formula & system & theory & remark & electron-impact total ionization cross section (TICS) at 50 eV [Å²] & electron-impact total ionization cross section (TICS) at 70 eV [Å²] & electron-impact total ionization cross section (TICS) at 100 eV [Å²] & electron-impact total ionization cross section (TICS) at 200 eV [Å²] & electron-impact total ionization cross section (TICS) at 500 eV [Å²] & electron-impact total ionization cross section (TICS) at 1000 eV [Å²] \\
\hline
gaseous In(NMe2) & name: (dimethylamido)indium & binary-encounter-Bethe (BEB) theory on G0W0 levels//ωB97X-D3(BJ) & not checked against measurements & 13.2 & 13.8 & 13.4 & 10.7 & 6.41 & 3.93 \\
gaseous Pd(MeCp)(allyl) & name: (allyl)(methylcyclopentadienyl)palladium & binary-encounter-Bethe (BEB) theory on G0W0 levels//ωB97X-D3(BJ) & not checked against measurements & 29.6 & 31.0 & 30.0 & 23.8 & 14.0 & 8.49 \\